Formula; Space group; Method; Average electron effective mass [m₀]
RbCaMnBr5; C2/c; r²SCAN+U+rVV10; 1.60
Bi3Se4Br; C2/m; r²SCAN+rVV10; 0.41
PuMgBa2S5; No. 36; r²SCAN+rVV10; 11.00
C15H14ClN; No. 9; r²SCAN+rVV10; 29.00
BeNa2S2; No. 72; r²SCAN; 0.34
MoSc2Sr3O9; No. 12; r²SCAN; 2.10
BiCaRbBr6; No. 149; r²SCAN+rVV10; 1.10
CrF3; P4/mbm; r²SCAN+U; 1.30
UIn2Cl4F2; No. 12; r²SCAN+rVV10; 29.00
YNaSiS4; No. 11; r²SCAN; 1.10
C8H18I4Si2; P-1; r²SCAN+rVV10; 0.71
Hg7Ag2P8I6; No. 12; r²SCAN+rVV10; 0.54